First-principles data

When W interstitial at the Lomer dislocation in cubic elemental silicon [Fd3̄m] (Burgers vector 1/2⟨110⟩, line along ⟨110⟩, glide plane (001), core structure: 5/7 ring, one defect per 15.4 Å of line) is calculated with dielectric-dependent r2SCAN hybrid on r2SCAN geometries (remark: the same calculation in r2SCAN missed its lab check; the crystal between the cell's cores is strongly sheared), the binding energy to the dislocation (positive if they attract, charge 0) is 1.11 eV.